C6H8 (1,3-cyclohexadiene) adsorbed on Mo(110) precovered by 10.7 CO per nm², 1.12 nm² cell, chd: 1,3-cyclohexadiene by rev-vdW-DF2 (remark: this method missed its lab check on clean surfaces) -> adsorption energy (negative if bound) -0.56 eV
8-formula-unit perovskite BaZrO3 cell containing 2 Al in place of Zr and 1 vacant O site, lowest arrangement found, stress-free, space group Amm2, pseudocubic axes a ≤ b ≤ c by PBEsol on r2SCAN+rVV10 geometries (remark: not checked against measurements; its symmetry isn't settled) -> mean Born effective charge of Al along a 3.75 e, mean Born effective charge of Al along b 3.75 e, mean Born effective charge of Al along c 2.11 e, mean Born effective charge of O along a -2.79 e, mean Born effective charge of O along b -2.79 e, mean Born effective charge of O along c -2.76 e
a-InZnO (In:Zn = 1:5), Zn atom (bonded to 3 O and 1 H; to 4 O without the defect; 2.09 Å from the defect) at an O vacancy holding one H (charge +1; as H on metal; the missing O was bonded to 4 Zn; nearest metals Zn at 1.9 Å, Zn at 2.0 Å, Zn at 2.1 Å, Zn at 2.1 Å and Zn at 3.5 Å) by HSE06 on r2SCAN geometries (remark: such values missed their lab check; a learned potential made the glass; the sign means little, as η is near 1) -> quadrupole coupling C_Q of ⁶⁷Zn -46.1 MHz
freestanding (-111)-oriented monoclinic Hf0.5Zr0.5O2 (P21/c) thin film with a thickness of 5 cation layers, Hf and Zr in alternate planes, with 5 H2O taken up on each face per 44 Å² cell by PBEsol on r2SCAN+rVV10 geometries (remark: not checked against measurements; some molecules are loosely bound and turn easily; sensitive to the arrangement of H) -> magnitude of the difference between its faces' vacuum levels 0.18 eV
ordered Mg0.5Zn0.5O (space group #26), Ag_Mg defect, an ordered alloy by HSE -> emission width at 300 K (electron capture at charge 0) 0.63 eV
non-crystalline In–Ga–Zn oxide with [In]:[Ga]:[Zn] = 4:2:3, O atom (neighbours Ga at 1.82 Å (which has 4 O), In at 2.06 Å (5 O), Zn at 2.11 Å (5 O)), defect-free, quenched sample 6, 1 eV broadening, energy scale calibrated to ZnO's measured peak by r2SCAN with half a core hole (remark: not checked against measurements; a learned potential made the glass) -> peak cross-section of the O K-edge absorption (1st of 4 peaks) 0.87 Mb, peak cross-section of the O K-edge absorption (2nd of 4 peaks) 0.93 Mb, peak cross-section of the O K-edge absorption (3rd of 4 peaks) 0.90 Mb, peak cross-section of the O K-edge absorption (4th of 4 peaks) 0.55 Mb
MeCp-precovered Rh(111) (1.9 ligands/nm²) with adsorbed CH2CH2OH, 1.57 nm² cell by RPBE//rev-vdW-DF2 (remark: the same calculation in rev-vdW-DF2 missed its lab check on clean surfaces; the clean surface's cell may differ in width) -> change in adsorption energy from the clean surface (positive if weaker) 0.30 eV
SiO2/Si3N4 stack, Si atom (bonded to 3 N at 1.76 to 2.03 Å; 3.7 Å from the defect's centre; 5.4 Å into the amorphous Si3N4 from the other interface) at an N vacancy (charge -3; 5.8 Å into the amorphous Si3N4 from the interface) in a stack by HSE (remark: one small model of the interface; atoms move off their sites; a lower structure may be missing) -> intrinsic-atomic-orbital (IAO) charge of Si (ground state) 0.58 e